First-principles data

## gaseous MnBr(CO)2, name: bromodicarbonylmanganese
ωB97M-V//ωB97X-D3(BJ) results
positive-ion energy change on relaxing from the neutral's geometry: -0.55 eV

## gaseous RuCp(CO), name: carbonyl(cyclopentadienyl)ruthenium
ωB97M-V//ωB97X-D3(BJ) results
positive-ion energy change on relaxing from the neutral's geometry: -0.25 eV
E(anion, optimized) − E(anion, neutral geometry): -0.21 eV

## gaseous SrMe2, name: dimethylstrontium
ωB97M-V//ωB97X-D3(BJ) results
positive-ion energy change on relaxing from the neutral's geometry: -0.51 eV
E(anion, optimized) − E(anion, neutral geometry): -0.05 eV

## gaseous As(NMe2)3, name: tris(dimethylamino)arsine
ωB97M-V//ωB97X-D3(BJ) results
positive-ion energy change on relaxing from the neutral's geometry: -0.40 eV

## gaseous BH(NH2)2, name: diaminoborane
ωB97M-V//ωB97X-D3(BJ) results
positive-ion energy change on relaxing from the neutral's geometry: -0.08 eV

## gaseous SiCl3(NH3), name: amminetrichlorosilicon
ωB97M-V//ωB97X-D3(BJ) results
positive-ion energy change on relaxing from the neutral's geometry: -2.65 eV
anion ΔE$_{relax}$ (neutral geometry → loosely bound fragments): -1.59 eV

## gaseous GaMe3(PH3), name: trimethyl(phosphine)gallium
ωB97M-V//ωB97X-D3(BJ) results
positive-ion energy change on relaxing from the neutral's geometry: -1.03 eV

## gaseous GeCl3(OSiH3), name: trichloro(siloxy)germane
ωB97M-V//ωB97X-D3(BJ) results
remark: the ion is at best metastable
positive-ion energy change on relaxing from the neutral's geometry: -0.97 eV